First-principles data

Compound  Space group  Method  Result  experiment
C2 Pt1 U2  I4/mmm  r2SCAN  volumetric mass density 14.55 g/cm^3; signed distance to the hull of all other phases (positive above) 0 meV/atom; cohesive energy E<sub>c</sub> 6.86 eV/atom; total DOS at the Fermi energy 0.64 per eV per atom  -
gamma-TiFeH<sub>2</sub>  Cmmm  PBE  net magnetic moment μ 0.00 μ_B/atom  -
Cu1 Na2 Ni1 O4  P2/m  r²SCAN+U  signed distance to the hull of all other phases (positive above) 41 meV/atom  -
Te3Cl2  P21/c  r²SCAN+rVV10  formation energy from the elements -0.42 eV/atom  formation enthalpy = -154 kJ/mol (298 K, e.m.f. of galvanic cells)
F6 In1 Zr1  Fm-3m  r2SCAN  largest local moment 0.23 Bohr magnetons; J<sub>s</sub> 0.00 T; magnetic energy difference ΔE = E<sub>other</sub> − E<sub>FM</sub> (lowest-energy other order) -23.9 meV per magnetic atom  -
La1 Pt4 Si1  Cmmm  r2SCAN  volumetric mass density 14.59 g/cm^3; signed distance to the hull of all other phases (positive above) 85 meV/atom; cohesive energy E<sub>c</sub> 6.20 eV/atom; total DOS at the Fermi energy 0.44 per eV per atom  -
B2 K1 O6 V1  Cm  HSE06  calculated energy band gap 4.02 eV  -
Ir1 Pt1 Si2 Y1  P4/nmm  PBE  cell volume per atom 17.0 A^3/atom  -